Computed values

formula  case  method  remark  result
In–As bond cleavage in InCl2(H2O)-AsH2 (a cluster model of InAs) by OH⁻ in aqueous solution  3 additional explicit water molecules, 1 M etchant, hydrolysis  ωB97M-V/SMD//B3LYP-D4  this method missed its lab check; the metal has fewer neighbors than in many solids, so may react far more easily than its film; the metal may hold too few waters; ωB97M-V's barriers on metals are below measured ones  largest free energy barrier at 25 °C measured from the reactants or any preceding minimum 114.9 kJ mol⁻¹; log10 of the Eyring rate constant per bond (s⁻¹) at 25 °C and 1 M etchant -7.3
the aqueous oxidation of the Ga-P bond of Ga(OH)2(H2O)-PH2 (a cluster model of GaP) by Br2  3 further explicit waters, etchant at 1 mol/L, multistep oxidation  r2SCAN-D4/SMD//B3LYP-D4  this method missed its lab check; rough, as its top isn't a saddle; the metal has fewer neighbors than in many solids, so may react far more easily than its film; the metal may hold too few waters; ωB97M-V's barriers on metals are below measured ones  largest free energy barrier at 25 °C measured from the reactants or any preceding minimum 12.9 kJ mol⁻¹; log10 of the Eyring rate constant per bond (s⁻¹) at 25 °C and 1 M etchant 10.5
SiH2(SiH3)-H + F⁻ (aqueous Si-H cleavage, Si cluster model)  plus 3 explicit H2O, etchant conc. 1 M, proceeding associatively  r2SCAN-D4/SMD//B3LYP-D4  this method missed its lab check  largest free energy barrier at 25 °C measured from the reactants or any preceding minimum 96.3 kJ mol⁻¹; log10 of the Eyring rate constant per bond (s⁻¹) at 25 °C and 1 M etchant -4.1
the aqueous cleavage of the Si-N bond of Si(NH2)2(OH)-NHSiH3 (a cluster model of silicon nitride) by NH2O⁻  3 further explicit waters, etchant at 1 mol/L, associative path  ωB97M-V/SMD//B3LYP-D4  this method missed its lab check; ωB97M-V's Si-N barriers are far below those from measured etch rates  largest free energy barrier at 25 °C measured from the reactants or any preceding minimum 59.9 kJ mol⁻¹; log10 of the Eyring rate constant per bond (s⁻¹) at 25 °C and 1 M etchant 2.3; decimal logarithm of the second-order Eyring rate coefficient per bond in dm³ mol⁻¹ s⁻¹ at 25 °C and infinite dilution 4.2
Si–N bond rupture upon HF attack on the silicon nitride model compound Si(NHSiH3)(OH)2-NHSiH3 in aqueous media  3 additional explicit water molecules, 1 M etchant, associative pathway, not the lowest path found  r2SCAN-D4/SMD//B3LYP-D4  this method missed its lab check; ωB97M-V's Si-N barriers are far below those from measured etch rates  largest free energy barrier at 25 °C measured from the reactants or any preceding minimum 49.1 kJ mol⁻¹
aqueous cleavage of the Si-C bond of Si(OH)3-C2H5 (a cluster model of a low-k film, as made or after a plasma) by OH⁻  plus 3 explicit H2O, etchant conc. 1 M, proceeding associatively  DLPNO-CCSD(T)/CBS//B3LYP-D4 plus ωB97M-V/SMD solvation  this method missed its lab check  largest free energy barrier at 25 °C measured from the reactants or any preceding minimum 140.2 kJ mol⁻¹; log10 of the Eyring rate constant per bond (s⁻¹) at 25 °C and 1 M etchant -11.8
the aqueous cleavage of the Si-H bond of Si(SiH3)F2-H (a cluster model of silicon) by water  3 further explicit waters, in pure water, associative path  ωB97M-V/SMD//B3LYP-D4  this method missed its lab check  largest free energy barrier at 25 °C measured from the reactants or any preceding minimum 64.4 kJ mol⁻¹; log10 of the Eyring rate constant per bond (s⁻¹) in pure water at 25 °C 1.5
scission of the Si-N bond of Si(OH)3-NH2 (a Si3N4 model cluster) by HF2⁻ in aqueous solution  plus 3 explicit H2O, etchant conc. 1 M, proceeding associatively  ωB97M-V/C-PCM//B3LYP-D4  this method missed its lab check; ωB97M-V's Si-N barriers are far below those from measured etch rates  largest free energy barrier at 25 °C measured from the reactants or any preceding minimum 37.9 kJ mol⁻¹; log10 of the Eyring rate constant per bond (s⁻¹) at 25 °C and 1 M etchant 6.1
wet-etch step in which aqueous HF cleaves the Si-H bond of SiGe (modeled as the cluster Si(GeH3)(SiH3)(OH)-H)  plus 3 explicit H2O, etchant conc. 1 M, proceeding associatively  ωB97M-V/C-PCM//B3LYP-D4  this method missed its lab check  largest free energy barrier at 25 °C measured from the reactants or any preceding minimum 74.5 kJ mol⁻¹; log10 of the Eyring rate constant per bond (s⁻¹) at 25 °C and 1 M etchant -0.3
Si–N bond rupture upon HCl attack on the silicon nitride model compound Si(OH)3-NH2 in aqueous media  alternative to the most favorable pathway found, direct with no intermediate adduct, 3 additional explicit H₂O, 1 M preformed etchant complex  r2SCAN-D4/SMD//B3LYP-D4  this method missed its lab check; ωB97M-V's Si-N barriers are far below those from measured etch rates  largest free energy barrier at 25 °C measured from the reactants or any preceding minimum 59.1 kJ mol⁻¹
the aqueous cleavage of the Si-Si bond of Si(SiH3)2(OH)-SiH3 (a cluster model of silicon) by HF with HCl  3 further explicit waters, etchant at 1 mol/L, its parts already together, an alternative to the lowest path found, direct path with no adduct  ωB97M-V/SMD//B3LYP-D4  this method missed its lab check  largest free energy barrier at 25 °C measured from the reactants or any preceding minimum 122.4 kJ mol⁻¹
reaction of NH2OH, via its O atom, with the SiO2 cluster model Si(OH)F2-OSiH3 that breaks the Si–O bond in aqueous solution  3 additional explicit water molecules, 1 M etchant, associative pathway, not the lowest path found  PBE0-D3(BJ)/SMD//B3LYP-D4  this method missed its lab check  largest free energy barrier at 25 °C measured from the reactants or any preceding minimum 77.4 kJ mol⁻¹